First-principles data

PET-MAD-S 1.6 (machine-learned potential) predicts that Si<sub>3</sub>Ge<sub>2</sub>Sn (I-4m2, tetragonal) has a Hill shear modulus of 41.25 GPa, a Young's modulus (Voigt–Reuss–Hill average) of 103.7 GPa, a second-order elastic constant C<sub>11</sub> of 131.0 GPa, a second-order elastic constant C<sub>12</sub> of 33.55 GPa, a second-order elastic constant C<sub>13</sub> of 49.58 GPa and a second-order elastic constant C<sub>33</sub> of 111.5 GPa.
DFT-PBEsol gives GaGeAs (R-3m, rhombohedral) a Hill shear modulus of 42.66 GPa, a Young's modulus (Voigt–Reuss–Hill average) of 105.3 GPa, a second-order elastic constant C<sub>11</sub> of 124.6 GPa, a second-order elastic constant C<sub>12</sub> of 39.45 GPa, a second-order elastic constant C<sub>13</sub> of 28.03 GPa and a second-order elastic constant C<sub>33</sub> of 155.0 GPa.
PET-OMat-S (machine-learned potential) gives W<sub>3</sub>NbC<sub>4</sub> (P-6m2, hexagonal) a Hill shear modulus of 230.2 GPa, a Young's modulus (Voigt–Reuss–Hill average) of 565.9 GPa, a second-order elastic constant C<sub>11</sub> of 631.8 GPa, a second-order elastic constant C<sub>12</sub> of 192.4 GPa, a second-order elastic constant C<sub>13</sub> of 165.3 GPa and a second-order elastic constant C<sub>33</sub> of 839.2 GPa.
DFT-r2SCAN gives La2FeNiO6 (R-3) (remark: doubtful) a Hill shear modulus of 69.18 GPa, a Young's modulus (Voigt–Reuss–Hill average) of 184.1 GPa, a second-order elastic constant C<sub>11</sub> of 277.0 GPa, a second-order elastic constant C<sub>12</sub> of 150.9 GPa, a second-order elastic constant C<sub>13</sub> of 118.7 GPa and a second-order elastic constant C<sub>33</sub> of 300.6 GPa.